Simulation summary

According to DFT-PBE, Ga2BAs3 (space group P3m1, no. 156) has a volume per atom of 21 Å³/atom.